First-principles data

With DFT-PBE, we obtain for Ga₂Al₂P₃As (Pm, monoclinic) (+0.8% uniaxial strain along [100]) an electron effective mass of 0.26 m0.
With DFT-PBEsol, we obtain for Cu4NH (P-43m) an a-axis lattice constant of 3.992 angstrom, a mass per unit volume of 7.025 g/cm^3, a mean distance to the closest neighbouring atom of 1.656 angstrom, a minimum first-shell coordination distance d_min of N of 1.838 angstrom and a maximum distance from N to its first-shell neighbors of 1.838 angstrom.
Calculations on Ni₈CoFe₃ (P2/m, monoclinic) (-1.5% biaxial strain in the (010) plane) with DFT (LDA) yield a maximum distance from Ni to its first-shell neighbors of 2.449 angstrom and a strain perpendicular to the (010) plane of 1.735 %.
With GW (G0W0@PBEsol), we obtain for 3R-MoS₂ (+1% biaxial strain in the (0001) plane, other dimensions held) a calculated energy band gap of 1.13 eV.